Calculated properties

Task: estimate the r2SCAN on HSE06 geometries result for silicon-site hafnium next to silicon-site hafnium in α-quartz SiO2 (charge +1, spin 1/2, about C1 symmetry, nucleus: O with 2 Hf at 2.08 to 2.14 Å, with the most spin) (remark: in a test radical the isotropic part was over 25% off the all-electron value).
Answer: isotropic ¹⁷O hyperfine coupling a -90.3 MHz and axial ¹⁷O hyperfine coupling b (A∥ = a + 2b) -120 MHz

Task: estimate the DD-PBE0 on HSE06 geometries result for aluminum-site silicon next to oxygen-site carbon in alpha-Al2O3 (R-3c) (charge +2, spin 1/2, about C1 symmetry, nucleus: O with 1 Si at 1.78 Å and 3 Al at 1.86 to 2.13 Å, 2.63 Å from the atom with the most spin).
Answer: isotropic ¹⁷O hyperfine coupling a -10.7 MHz, axial ¹⁷O hyperfine coupling b (A∥ = a + 2b) -4.35 MHz and net spin on the atom (in its Voronoi cell) 0.024 electrons

Q: What does r2SCAN on HSE06 geometries give for Ga on Zr's site next to Ge on Zr's site in monoclinic ZrO2 (P21/c) (charge 0, spin 1/2, about C1 symmetry, nucleus: O with 1 Ge at 1.88 Å and 1 Zr at 2.37 Å, with the most spin) (remark: a lower, rearranged state exists; in a test radical the isotropic part was over 25% off the all-electron value)?
A: The isotropic ¹⁷O hyperfine coupling a is -98.9 MHz and the axial ¹⁷O hyperfine coupling b (A∥ = a + 2b) is -87.9 MHz.

Task: estimate the r2SCAN on HSE06 geometries result for titanium-site rhodium in tetragonal TiSrO3 (I4/mcm) (charge +1, spin 1, about C1 symmetry, nucleus: O with 1 Rh at 1.95 Å, 1 Ti at 2.02 Å and 3 Sr at 2.69 to 2.77 Å, 1.95 Å from the atom with the most spin, mean of 2 alike) (remark: some of the distortion may be the host's own; in a test radical the isotropic part was over 25% off the all-electron value).
Answer: isotropic ¹⁷O hyperfine coupling a -3.39 MHz and axial ¹⁷O hyperfine coupling b (A∥ = a + 2b) -5.41 MHz

Q: What does DD-PBE0 on HSE06 geometries give for Zr on Hf's site next to interstitial O in HfO2 (Pca21) (charge -1, spin 1/2, about C1 symmetry, nucleus: O with 1 O at 2.00 Å and 4 Hf at 2.07 to 2.88 Å, part of the defect and with the most spin) (remark: this charge is never the stable one; the electron may be partly the host's own)?
A: The isotropic ¹⁷O hyperfine coupling a is -60.7 MHz, the axial ¹⁷O hyperfine coupling b (A∥ = a + 2b) is -89.6 MHz, the quadrupole coupling eQVzz/h of ¹⁷O is -8.20 MHz and the net spin on the atom (in its Voronoi cell) is 0.544 electrons.

Q: What does PBEsol on HSE06 geometries give for lanthanum-site iron in A-La2O3 (charge +1, spin 3, about Cs symmetry, nucleus: O with 1 Fe at 1.90 Å and 3 La at 2.49 to 2.67 Å, 1.9 Å from the atom with the most spin, mean of 2 alike) (remark: not a gapped ground state in this method)?
A: The isotropic ¹⁷O hyperfine coupling a is -6.83 MHz, the axial ¹⁷O hyperfine coupling b (A∥ = a + 2b) is 1.25 MHz and the net spin on the atom (in its Voronoi cell) is 0.301 electrons.

Task: estimate the DD-PBE0 on HSE06 geometries result for the hydrogen interstitial next to germanium-site arsenic in rutile GeO2 (P4_2/mnm) (charge +1, spin 1/2, about C1 symmetry, nucleus: O with 2 Ge at 1.88 to 1.89 Å and 1 As at 1.92 Å, 1.92 Å from the atom with the most spin) (remark: this charge is never the stable one).
Answer: isotropic ¹⁷O hyperfine coupling a -118 MHz, axial ¹⁷O hyperfine coupling b (A∥ = a + 2b) -14.2 MHz, quadrupole coupling eQVzz/h of ¹⁷O 8.16 MHz and net spin on the atom (in its Voronoi cell) 0.089 electrons

Task: estimate the DD-PBE0 on HSE06 geometries result for titanium-site vanadium in anatase (TiO2) (charge -1, spin 1, about C2v symmetry, nucleus: O with 3 Ti at 1.90 to 2.01 Å, 4.28 Å from the atom with the most spin, mean of 2 alike).
Answer: isotropic ¹⁷O hyperfine coupling a -0.67 MHz, axial ¹⁷O hyperfine coupling b (A∥ = a + 2b) 0.11 MHz, quadrupole coupling eQVzz/h of ¹⁷O -1.04 MHz and net spin on the atom (in its Voronoi cell) 0.001 electrons